First-principles data

With LDA, we obtain for the tetragonal Pt2YBa (110) surface (No. 123) (10.1 Å thick layer) a calculated bandgap energy of 0.0 eV.
Calculations on monoclinic Rh4Cr3 (No. 12) with WC yield a calculated bandgap energy of 0.0 eV.
Calculations on monoclinic Pt2Hf3Se10 (No. 12) with HSE06+D3 yield a calculated bandgap energy of 1.1 eV.
Calculations on the tetragonal Ti5CN4 (110) surface (No. 139) (8.4 Å thick layer) with HSE12s yield a calculated bandgap energy of 0.0 eV.
Calculations on tetragonal ZnNi4 (No. 87) with PBEsol+DMFT yield a calculated bandgap energy of 0.0 eV.
With rev-vdW-DF2, we obtain for a 2D slab of tetragonal Nb2Se (No. 129) (3 layers thick) a calculated bandgap energy of 0.0 eV.
With HSE06, we obtain for tetragonal CuPt2Hf (No. 139) a calculated bandgap energy of 0.0 eV.
With r2SCAN-L, we obtain for monoclinic Ni4Co (No. 12) a calculated bandgap energy of 0.0 eV.
Calculations on the tetragonal GaRu4Y5 (110) surface (No. 123) (9.6 Å thick layer) with r²SCAN yield a calculated bandgap energy of 0.0 eV.
With HSE06, we obtain for the orthorhombic Ga4PdPtSc2 (010) surface (No. 38) (10.6 Å thick layer) a calculated bandgap energy of 0.0 eV.
With GGA-PBEsol, we obtain for the trigonal Al2Cu4Ti3 (11-20) surface (No. 164) (6.4 Å thick layer) a calculated bandgap energy of 0.0 eV.
With GGA-PBEsol, we obtain for the monoclinic InTi3N (010) surface (No. 12) (4.1 Å thick layer) a calculated bandgap energy of 0.0 eV.